Computed values

initially bare Si(100), with buckled dimers (p(2×2)), after adding 16.9 F per nm², one impact of a neutral 25 eV Ar atom, incident along the normal, aimed at a point 0.1 Å from the highest Si atom, on a line that passes 1.43 Å from F 0.7 Å above the top and 1.53 Å from F 0.7 Å above the top, slab at 0 K, at the moment of the greatest force on the projectile; r2SCAN meta-GGA (remark: not checked against measurements; one trajectory, not a mean); system potential energy measured from that of the unperturbed target and the free projectile: 14.22 eV